Simulation summary

[r²SCAN ΔSCF on HSE06 geometries] nitrided 4H-SiC/SiO₂ stack with (0001) and (000-1) interfaces, Si atom (bonded to 2 O at 1.65 to 1.69 Å, 1 N at 1.76 Å and 1 C at 1.90 Å; 1.9 Å from the defect's centre; 2.1 Å into the amorphous SiO2 from the interface at the Si face (0001) of 4H-SiC) at an O vacancy (charge +1; spin moment 1 μB; 2.0 Å into the amorphous SiO2 from the interface at the Si face (0001) of 4H-SiC) in a stack (remark: atoms' shifts narrowly missed their lab check; one small model of the interface; the mean of any spin-split line; atoms move off their sites; the carrier is trapped on other atoms nearby; the frozen core made Si's shifts 12% too large in test molecules; includes this model's interface dipole): Si 2p XPS chemical shift from the mean binding energy in the defect-free 4H-SiC interior = 1.79 eV